First-principles data

Within DFT-PBEsol, a (110) film of Ti4FeNi (about 8 Å thick, with Cu for the outermost Fe) is found to have a mean distance to the nearest neighbour of 2.459 Å, a height between the outermost atoms of 6.392 Å and a distance from a replaced site to the nearest atom of the rest of the film of 2.539 Å.
Neutral V(Au) in MgScAu2 (space group P63/mmc) (32-site supercell) was studied in DFT-r2SCAN, where its mean outward shift of the defect site's first shell of neighbours equals -0.152 Å and its largest shift of a host atom equals 1.360 Å.
Within DFT-r2SCAN, the (11-20) surface of Ba2Pt6SiAs (space group R-3m) (10.0 Å film) is found to have a surface energy of 0.92 J/m2.
The (001) surface of Zr3Zn2O (space group P4132) (5.4 Å film) was studied in DFT-r2SCAN, where its density of states within about 0.2 eV of the Fermi level equals 0.749 states/eV per atom.
Fe substituting for Pt in 1T-PtS2 (space group P-3m1) (16.7% Fe) was studied in r²SCAN+rVV10, where its lattice constant a equals 3.531 Å, its lattice constant c equals 5.013 Å, its mean distance from the doped site to its 6 nearest neighbours equals 2.304 Å and its change in volume per atom equals -3.362 %.
Within r²SCAN+D3(BJ), the In2Ga2P3As (11-20) surface (space group P3m1) (6.0 Å thick film) is found to have an ionization potential of 5.63 eV.
Na2LaSbTe2S2 (space group P2/m) was studied in HSEsol, where its computed band gap equals 1.61 eV.
CaCo4As2 (space group P42/mnm) was studied in DFT-HSE06, where its computed band gap equals 0.00 eV.